Calculated properties

surface reaction cyclo[C(C(CH<sub>2</sub>)<sub>2</sub>)CH(O)CHC(CH<sub>2</sub>)CHCH](a) → cyclo[C(C(CH<sub>2</sub>)<sub>2</sub>)CH(O)CHC(CH)CHCH](a) + H(a) on the Ru(0001) facet by RPBE//rev-vdW-DF2 (remark: not checked against measurements) → reaction energy E<sub>rxn</sub>, non-interacting separate adsorbates 0.55 eV
NH<sub>3</sub>* dissociation to NH<sub>2</sub>* + H* on CH<sub>2</sub>CHCH<sub>2</sub>/Mo(110) with 1.8 CH<sub>2</sub>CHCH<sub>2</sub> species/nm², 1.12 nm² cell by RPBE//rev-vdW-DF2 (remark: not checked against measurements) → reaction energy E<sub>rxn</sub>, non-interacting separate adsorbates -0.85 eV
porous OSG (SiCOH) with CH3/Si = 2/3 (Si<sub>27</sub>C<sub>18</sub>O<sub>45</sub>H<sub>54</sub> cell), reaction Si-CH3 + HF → Si-F + CH4 of one molecule with one Si-CH3 bond, at one 1.83 Å bond picked as typical, with the attacked Si bonded to 3 O and 1 C, and the leaving C to 3 H and 1 Si at angles of 110°, 110° and 112° to the bond by rev-vdW-DF2 on r2SCAN+rVV10 geometries (remark: the same calculation in r2SCAN+rVV10 missed its lab check on reaction energies; the glass is a bond-switching model) → ΔE<sub>r</sub> (free gas + empty glass → reacted glass + free gaseous byproduct, < 0 if favorable) -1.42 eV
SiCl<sub>2</sub>* → SiCl* + Cl* on the Si-terminated C54-TiSi<sub>2</sub>(111) surface by RPBE//rev-vdW-DF2 (remark: not checked against measurements) → reaction energy E<sub>rxn</sub>, non-interacting separate adsorbates 0.22 eV
TiN(111) with θ(O) = 1 at the next N sites and θ(H) = 1/3 on top of the O, reaction H2 → H* + H*, 0.93 nm² cell by optB88-vdW//r2SCAN+rVV10 (remark: not checked against measurements) → energy of the adsorbed products relative to the separated reactants 1.18 eV
elementary step CCH<sub>2</sub>CH<sub>2</sub>CCCHCHC* + * → CCH<sub>2</sub>CH<sub>2</sub>C* + CCHCHC* on Ir(111) by RPBE//rev-vdW-DF2 (remark: not checked against measurements) → reaction energy E<sub>rxn</sub>, non-interacting separate adsorbates -0.23 eV
Co–CH<sub>3</sub>CH(CH<sub>2</sub>)NC(CH<sub>3</sub>)NCH(CH<sub>3</sub>)CH<sub>3</sub> bond cleavage in adsorbed Co(CH<sub>3</sub>CH(CH<sub>2</sub>)NC(CH<sub>3</sub>)NCH(CH<sub>3</sub>)CH<sub>3</sub>) on Co(0001), with both fragments staying adsorbed by optB88-vdW//rev-vdW-DF2 (remark: this method puts whole depositions too far uphill) → reaction energy E<sub>rxn</sub>, non-interacting separate adsorbates 0.10 eV
the reaction SiHCH2CHCH2* → SiCH2CHCH2* + H* on Ni/Si-terminated NiSi(111) by RPBE//rev-vdW-DF2 (remark: not checked against measurements; the surface itself rearranges; a pose that displaces a surface atom is lower) → reaction energy E<sub>rxn</sub>, non-interacting separate adsorbates -0.19 eV
amorphous Al2O3 with 7.2 OH per nm², reaction Mo(C6H6)2 → Mo(C6H6)* + C6H6 at a full inhibitor layer of (dimethylamino)trimethylsilane (bound by SiMe3(NMe2) + H* → SiC3H9* + C2H7N; 2.7 per nm²), less one molecule per cell,, 1.11 nm² cell by HSE06-D3(BJ)//r2SCAN+rVV10 (remark: not checked against measurements; a structure isn't fully relaxed; one patch of a glass that a learned potential made; the slab has a lower form) → overall energy change of reaction from isolated reactants to isolated products 1.24 eV
amorphous TiO2 with 4.1 OH per nm², reaction O-[C5H13O2Si]* + Hf(NMe2)4 → O-Hf(NMe2)3* + [C5H13O2Si]NMe2 (Hf(NMe2)4 = tetrakis(dimethylamido)hafnium) at a full inhibitor layer of trimethoxy(propyl)silane (bound by Si(nPr)(OMe)3 + H* → SiC5H13O2* + CH4O; 2.0 per nm²), 1.46 nm² cell by optB88-vdW//r2SCAN+rVV10 (remark: not checked against measurements; one patch of a glass that a learned potential made; the separated products may be too high) → overall energy change of reaction from isolated reactants to isolated products -0.40 eV
hydroxylated m-ZrO<sub>2</sub>(-111), bridging OH coverage 4.5 nm⁻², reaction O-[C6H11]* + Ru(EtCp)2 → O-Ru(EtCp)* + [C6H11]EtCp (Ru(EtCp)2 = bis(ethylcyclopentadienyl)ruthenium) at a full inhibitor layer of 3-hexyne (bound by hexyne + H* → C6H11*; 3.0 per nm²), less one molecule per cell,, 1.33 nm² cell by rev-vdW-DF2//r2SCAN+rVV10 (remark: not checked against measurements; other bonds change too; the reference layer relaxed to a lower form) → energy of the adsorbed products relative to the separated reactants 1.62 eV
CH<sub>2</sub>C* dissociation to CHC* + H* on CO/Rh(111) with 6.0 CO species/nm², 1.01 nm² cell by rev-vdW-DF2 (remark: not checked against measurements) → reaction energy E<sub>rxn</sub>, non-interacting separate adsorbates 0.59 eV
HI* dissociation into H* and I* on O-precovered, Si-terminated tetragonal MoSi<sub>2</sub>(112) (14.5 O/nm²), 1.24 nm² cell by rev-vdW-DF2 (remark: not checked against measurements; the surface itself rearranges; the layer has a lower arrangement that the search missed; may include a further rebuilding of the surface; the products may have a lower form, or attract) → reaction energy E<sub>rxn</sub>, non-interacting separate adsorbates -1.56 eV
non-crystalline HfO<sub>2</sub> with 6.7 surface OH groups per square nanometer, reaction O-H* + HfCp(NMe2)3 → O-Hf(C5H5)(NMe2)2* + HNMe2 (HfCp(NMe2)3 = (cyclopentadienyl)tris(dimethylamido)hafnium) at a full inhibitor layer of benzenethiol (bound by PhSH + OH* → C6H5S* + H2O; 4.2 per nm²), less one molecule per cell,, 1.19 nm² cell by r2SCAN+rVV10 (remark: not checked against measurements; a surface atom is drawn up, over an unknown barrier; one patch of a glass that a learned potential made) → energy of the adsorbed products relative to the separated reactants -0.84 eV, overall energy change of reaction from isolated reactants to isolated products -0.33 eV
Ta(CH<sub>3</sub>)<sub>3</sub>Cl<sub>2</sub>(ad) + Al(N(CH<sub>3</sub>)<sub>2</sub>)3(ad) → Ta(CH<sub>3</sub>)<sub>3</sub>Cl(ad) + Al(N(CH<sub>3</sub>)<sub>2</sub>)3Cl(ad) on Al<sub>3</sub>Ta(110) (Al-terminated) by RPBE//rev-vdW-DF2 (remark: this method puts whole depositions too far uphill; an adsorbed state has a lower form, perhaps behind a barrier) → reaction energy E<sub>rxn</sub>, non-interacting separate adsorbates -0.52 eV
reaction Mo((CH3)3CNH)N* → MoN* + (CH3)3CNH* on Mo/N-terminated β-Mo2N(001) by RPBE//rev-vdW-DF2 (remark: this method puts whole depositions too far uphill) → reaction energy E<sub>rxn</sub>, non-interacting separate adsorbates 0.95 eV
reaction SiCl2I* → SiCl2* + I* on Si-terminated ZrSi2(021) (axes c < a < b) by r2SCAN+rVV10//rev-vdW-DF2 (remark: not checked against measurements) → reaction energy E<sub>rxn</sub>, non-interacting separate adsorbates -1.01 eV
Ag(111) with 0.9×10¹⁴ Cl/cm² on its terrace, etch step *Ag + *Cl → AgCl(g) (the Ag is an adatom, and takes Cl from the terrace), 1.15 nm² cell by r2SCAN+rVV10 (remark: not checked against measurements) → net reaction energy after product desorption 2.46 eV, reaction energy to the adsorbed products, before desorption 0.02 eV, desorption energy of the volatile product 2.44 eV
amorphous SiBCN containing 8 atomic percent hydrogen (modeled as Si<sub>28</sub>B<sub>24</sub>N<sub>54</sub>C<sub>8</sub>H<sub>10</sub>), reaction Si-C + HF → Si-F + H-C of one molecule with one Si-C bond, at one 2.01 Å bond picked as typical, with the attacked Si bonded to 2 N and 2 C, and the leaving C to 4 Si at angles of 91°, 115° and 117° to the bond by PBE0-D3(BJ) on r2SCAN+rVV10 geometries (remark: the same calculation in r2SCAN+rVV10 missed its lab check on reaction energies; the glass is a bond-switching model; this glass's gap and easiest reactions may be those of defects; the molecule splits at another bond first) → E(product) − E(empty glass) − E(free molecule) 0.46 eV
clean Si(001)-2×1, with one Ga atom just under the site, reaction AsH3(g) → AsH2* + H* (dissociative adsorption) at the two atoms of one dimer (bare Si and bare Si), 2.36 nm² cell by rev-vdW-DF2//r2SCAN+rVV10 (remark: not checked against measurements) → reaction energy relative to the separated reactants -2.20 eV
hydrogenated amorphous silicon carbonitride (a-SiCN:H, 39 at.% H, Si<sub>36</sub>N<sub>22</sub>C<sub>28</sub>H<sub>54</sub> cell), reaction Si-CH3 + H2O → Si-OH + CH4 of one molecule with one Si-CH3 bond, mean over 3 typical bonds by PBE0-D3(BJ) on r2SCAN+rVV10 geometries (remark: the same calculation in r2SCAN+rVV10 missed its lab check on reaction energies; the glass is a bond-switching model) → ΔE<sub>r</sub> (free gas + empty glass → reacted glass + free gaseous byproduct, < 0 if favorable) -1.09 eV
surface reaction OCHNCHC(O)O_ads → OCHNCHCO_ads + O_ads on single-crystal Cu(111) by optB88-vdW//rev-vdW-DF2 (remark: not checked against measurements) → reaction energy E<sub>rxn</sub>, non-interacting separate adsorbates 0.69 eV
otherwise clean germanium (001)-(2×1) surface, reaction SiH2CH3* → SiH2* + CH3* (decomposition of an adsorbed fragment; the group's CH3 moves to a surface Ge atom that is two bonds from its site, and its Si atom bonds to a surface Ge atom that is two bonds from its site) at the two atoms of one dimer (Ge-SiH2CH3 and Ge-H), 2.56 nm² cell by rev-vdW-DF2//r2SCAN+rVV10 (remark: not checked against measurements; a state with two lone dangling bonds may have a lower, spin-polarized form) → reaction energy (ΔE<sub>rxn</sub>) 0.59 eV
Si<sub>0.5</sub>Ge<sub>0.5</sub>(100)-2×1 with one Cl saturating the dangling bond of each dimer atom, etch step (*Ge)SiCl3 → *GeCl + SiCl2(g) (SiCl2 leaving; once the site has reacted with 2 HCl), at the Si that starts bonded to Cl at 2.03, Cl at 2.03, Cl at 2.04 and Ge at 2.43 Å, whose 2.03 Å bond breaks, whose 2.43 Å bond breaks, 1.22 nm² cell by HSE06-D3(BJ)//r2SCAN+rVV10 (remark: not checked against measurements; includes the strain of a crowded layer; may include the relief of strain in an etched pit; one random arrangement of the alloy) → reaction energy (to the adsorbed products, before desorption) 1.48 eV
bare Pt(111), reaction Ru(tmm)(CO)3 → Ru(tmm)(CO)2* + CO* (Ru(tmm)(CO)3 = tricarbonyl(trimethylenemethane)ruthenium) at a full inhibitor layer of aniline (bound by aniline → aniline*; 1.8 per nm²), 1.67 nm² cell by r2SCAN+rVV10 (remark: not checked against measurements; the inhibitors move aside, over an unknown barrier) → energy of the adsorbed products relative to the separated reactants -2.33 eV
non-crystalline Ta<sub>2</sub>O<sub>5</sub> with 4.7 surface OH groups per square nanometer, reaction C5H7O2* + H* → Hacac at a full inhibitor layer of acetylacetone (enol) (bound by Hacac + OH* → C5H7O2* + H2O; 3.1 per nm²), 1.27 nm² cell by ωB97M-V//r2SCAN+rVV10 (remark: r2SCAN+rVV10 missed its lab check on layers' densities and losses; one patch of a glass that a learned potential made; other bonds change too; the slab has a lower form) → reaction energy including product desorption 1.26 eV
formation of C5H5* and SiH<sub>3</sub>* from cyclo[CH(SiH<sub>3</sub>)CHCHCHCH]* on IrSi(011) with Si termination (lattice constants b < a < c) by r2SCAN+rVV10//rev-vdW-DF2 (remark: not checked against measurements) → reaction energy E<sub>rxn</sub>, non-interacting separate adsorbates -1.00 eV
reaction Al(C2H5)* → Al* + C2H5* on Al-terminated θ-CuAl2(001) by r2SCAN+rVV10//rev-vdW-DF2 (remark: this method puts whole depositions too far uphill) → reaction energy E<sub>rxn</sub>, non-interacting separate adsorbates -0.08 eV
Co(CH<sub>2</sub>CHCH)_ads → Co_ads + CH<sub>2</sub>CHCH_ads step on the Al/Co-terminated CoAl(110) surface by rev-vdW-DF2 (remark: this method puts whole depositions too far uphill; the program warned about an electronic state) → reaction energy E<sub>rxn</sub>, non-interacting separate adsorbates -0.11 eV
SiI* → I* + Si* on Si-terminated PtSi(011) (b < a < c setting) by optB88-vdW//rev-vdW-DF2 (remark: not checked against measurements) → reaction energy E<sub>rxn</sub>, non-interacting separate adsorbates -0.21 eV
elementary step *Hf(NH<sub>2</sub>)Br → *Hf(HBr)(NH) on the Hf/N-terminated (100) surface of HfN by rev-vdW-DF2 (remark: this method puts whole depositions too far uphill; the program warned about an electronic state; a pose with a barely broken bond is lower) → reaction energy E<sub>rxn</sub>, non-interacting separate adsorbates 2.88 eV
amorphous MoO<sub>3</sub> with 4.1 OH/nm² (model of the native oxide on Mo), reaction AcOH → OAc* + H* (by O-H scission; AcOH = acetic acid), 1.46 nm² cell by optB88-vdW//r2SCAN+rVV10 (remark: not checked against measurements; one patch of a glass that a learned potential made) → energy of the adsorbed products relative to the separated reactants -0.58 eV